Computed values

Q: What does HSE06-D3(BJ)//r2SCAN+rVV10 give for the reaction AsH3(g) → AsH2* + H* (dissociative adsorption) at the two atoms of one dimer (bare Ge and bare Ge) on 2×1-reconstructed clean Ge(001) surface at −3.0% biaxial in-plane strain (2.41 nm² surface cell) (remark: r2SCAN+rVV10 missed its lab check on barriers)?
A: The forward reaction barrier from the adsorbed state is 0.88 eV, the E_TS relative to separated reactants is -0.13 eV and the energy barrier of the reverse step is 1.70 eV.

Q: What does HSE06 on r2SCAN+rVV10 geometries give for 2L InSe in the parallel AbbA BccB structure (under 2 GPa of vertical compressive stress, atomic planes lettered upward, capitals mark anions) (remark: not checked against measurements)?
A: The theoretical band-gap energy is 1.7 eV.

Task: estimate the DFT-HSE06 result for a Si_N center in β-silicon nitride (N site in a shell of 3 Si, mean radius 1.73 Å, charge states +1 and 0 with net moments of 0 μB and 1 μB respectively) (remark: one charge is never the lowest (negative U); such energies were too low in their lab check).
Answer: classical (Franck-Condon) emission energy for radiative electron capture at charge +1 0.77 eV, E_abs for electron photoemission to the conduction band from q = 0 (vertical) 3.43 eV, vertical transition energy for radiative hole capture, initial charge state 0 2.34 eV and vertical hole photoionization energy of the defect in charge state +1 5.00 eV

Task: estimate the PBE0-D3(BJ) result for the gas-phase reaction Ga(NH2)(NMe2)2 → Ga(NH2)(NMe2) + NMe2.
Answer: Ga-N bond length to the leaving ligand in the reactant 1.813 Å, sum of Wiberg-Mayer bond orders to the leaving ligand 0.92, relaxed stretching force constant of the bond being broken 366 N/m, total Bader charge of the departing ligand in the reactant complex -0.56 e and D_e (frozen fragment geometries) 314 kJ mol⁻¹

Q: What does transition-state theory on RPBE//r2SCAN+rVV10 give for the ligand transfer O* + Hacnac → O-H* + acnac* (acnac = 4-iminopent-2-en-2-olate), which hands acnac to a top Hf atom (originally bonded to 5 O) on amorphous HfO2 with an unpassivated surface (1.19 nm² surface cell) (remark: not checked against measurements; one patch of a glass that a learned potential made)?
A: The log10 of the unimolecular rate constant in s⁻¹ at 150 °C, adsorbed state to transition state is 11.9, the log10 of the unimolecular rate constant in s⁻¹ at 250 °C, adsorbed state to transition state is 12.0 and the log10 of the unimolecular rate constant in s⁻¹ at 350 °C, adsorbed state to transition state is 12.1.

Task: estimate the r2SCAN with HSE06 band edges result for a K_i center in hexagonal lanthanum oxide (under the most favourable growth conditions for the dopant, Δμ_K = 0 eV relative to the elemental phase) (remark: a lower state may be missing; the defect may not keep this charge in a larger cell; not checked against measurements).
Answer: defect formation energy at the valence band maximum (q = -1) 10.03 eV

Task: estimate the LDA on r2SCAN+rVV10 geometries result for a free-standing (010) film of 10 cation layers cut from β (C2/m) Ga2O3 (indexed on a 12.2 × 3.0 × 5.8 Å cell, with 7 HF taken up on each face per 69 Å² cell) (remark: not checked against measurements).
Answer: surface formation energy (mean of both faces, relative to the crystal and free HF at 0 K) -1.3 J/m2, energy relative to the bulk β (C2/m) phase and free HF at 0 K -286.0 meV per cation and E_ads per HF on the clean slab (negative if exothermic) -1.815 eV

Q: What does RPBE//r2SCAN+rVV10 give for the reaction C2H3O* → CH3* + CO* at a full inhibitor layer of acetic acid (bound by AcOH → C2H3O* + O* + ½ H2; 3.9 per nm²) on clean (110) surface of molybdenum (1.54 nm² supercell) (remark: r2SCAN+rVV10 missed its lab check on layers' densities and losses; the products may lie far above their lowest places)?
A: The reaction energy excluding product desorption is 1.06 eV.

Q: What does ωB97M-V/C-PCM//B3LYP-D4 with no outer waters give for ligand exchange between [Hf(OH)6]²⁻ and C2H4O2 in water (yielding [Hf(C2H3O2)(OH)5]²⁻ + H2O) (ligand, in any protonation state: acetate) (remark: not checked against measurements, and ωB97M-V/SMD's mean absolute error on binding constants is 8.1 log units)?
A: The log K at 25 °C is 5.9.

Q: What does ωB97X-D3(BJ) give for the TiBr4 + BCl3 → TiBr3Cl + BBrCl2 TS (ligand exchange, gas phase) (S = 0 pathway, step 2 of 2)?
A: The modulus of the imaginary frequency ω‡ is 158 cm^-1 and the Hirshfeld partial charge summed over the first reactant's atoms is 0.09 e.

Task: estimate the ωB97M-V//ωB97X-D3(BJ) result for the gas-phase dissociation Pt(PMe3) → Pt + PMe3 (remark: not checked against measurements; unsure, as CCSD(T) disagrees; includes a large, rough spin-orbit shift; a ground state's spin is unsure).
Answer: bond dissociation energy (BDE) at 0 K 2.88 eV

Q: What does r2SCAN+rVV10 give for Hf0.5Zr0.5O2 in the tetragonal P42/nmc phase with 3.12% gallium and 3.12% tantalum substitution on the cation sublattice (no applied stress, one SQS realization with cell contents Hf15Zr15GaTaO64)?
A: The effective coordination number of gallium is 4.0, the d_mean(Ga), bond length is 1.891 Å, the effective coordination number of hafnium is 6.5, the d_mean(Hf), bond length is 2.130 Å, the effective coordination number of zirconium is 6.5 and the d_mean(Zr), bond length is 2.144 Å.

Task: estimate the DFT-HSE06 result for substitutional N on the O site in amorphous In-Zn-O (In:Zn = 1:1) (nearest neighbors of the original O atom: Zn (1.96 Å), In (2.09 Å), In (2.14 Å), Zn (2.22 Å)) (remark: a learned potential made the glass; not checked against measurements, and a related check on crystals missed; a single hole may be bound too weakly; one site in one model; includes a lasting rearrangement of the glass).
Answer: donor ionization energy (0/+) 0.25 eV and (0/+) thermodynamic transition level above the valence band edge 1.81 eV

Task: estimate the DFT-r2SCAN result for a Zn atom (bonded to 4 O; 3.92 Å from the defect) at an O vacancy holding one H (charge +1; as H on metal; the missing O was bonded to 4 Zn; nearest metals Zn at 2.0 Å, Zn at 2.1 Å, Zn at 2.2 Å, Zn at 2.6 Å and Zn at 3.6 Å) in amorphous In-Zn oxide (In:Zn = 1:5) (remark: not checked against measurements; a learned potential made the glass; includes a lasting rearrangement of the glass; without the cell's charged background, about 0.2 eV higher per unit of positive charge; with the core hole its sign may differ).
Answer: Zn 1s BE shift (initial state only) vs. mean Zn BE of the defect-free film 0.05 eV and initial-state ΔBE(Zn 1s) vs. the same atom without the defect -0.16 eV

Q: What does RPBE give for diffusion of the Co vacancy along the Σ9 (221)[1-10] symmetric tilt grain boundary in fluorite CoSi2 (remark: not checked against measurements)?
A: The [1-10] migration barrier is 0.96 eV, the [11-4] migration barrier is 1.83 eV, the lowest-direction migration energy relative to bulk is -1.36 eV and the migration barrier in the easiest direction minus the bulk's, plus the segregation energy is -2.12 eV.

Task: estimate the transition-state theory on HSE06-D3(BJ)//r2SCAN+rVV10 result for the reaction H* + Cl* → HCl(g) (recombinative desorption) at neighbouring atoms of two dimers in one row (Ge-H and Sn-Cl) on otherwise clean Ge(001)-2×1 (2.56 nm² cell) (remark: r2SCAN+rVV10 missed its lab check on barriers; the products lie above the transition state; the saddle may be that of another motion).
Answer: lg(k/s⁻¹) at 300 °C 2.5, lg(k/s⁻¹) at 400 °C 4.2 and lg(k/s⁻¹) at 500 °C 5.5